## Ru₅GaAl₆ (space group Immm)
DFT (r2SCAN) results
mean imaginary part of the interband dielectric function from 800 to 2500 nm: 27

## BaCu2BiSb (space group P4/nmm)
r²SCAN+rVV10 results
mean imaginary part of the interband dielectric function from 800 to 2500 nm: 14

## Ce₂Sb (space group I4/mmm)
r²SCAN+rVV10 results
mean imaginary part of the interband dielectric function from 800 to 2500 nm: 28

## Sc₂SnP (space group Cmcm)
DFT (r2SCAN) results
mean imaginary part of the interband dielectric function from 800 to 2500 nm: 15

## Hf₃Ru₃GeSi₂ (space group P-62m)
DFT (r2SCAN) results
mean imaginary part of the interband dielectric function from 800 to 2500 nm: 23

## CaLaPt₁₀Sb₂ (space group R-3)
DFT (r2SCAN) results
mean imaginary part of the interband dielectric function from 800 to 2500 nm: 44

## Y₃AgIn₃Ge₂ (space group P-62m)
DFT (r2SCAN) results
mean imaginary part of the interband dielectric function from 800 to 2500 nm: 37

## Ba₂Zn₄AlGe₃ (space group P-4m2)
DFT (r2SCAN) results
mean imaginary part of the interband dielectric function from 800 to 2500 nm: 19

## Nb₄AlGeC₂ (space group P-6m2)
DFT (r2SCAN) results
mean imaginary part of the interband dielectric function from 800 to 2500 nm: 36

## NbWB₂ (space group Pmc2₁)
DFT (r2SCAN) results
mean imaginary part of the interband dielectric function from 800 to 2500 nm: 43

## LaYPd₃ (space group Cmcm)
DFT (r2SCAN) results
mean imaginary part of the interband dielectric function from 800 to 2500 nm: 28

## YRu2B2 (space group Fddd)
DFT (r2SCAN) results
mean imaginary part of the interband dielectric function from 800 to 2500 nm: 23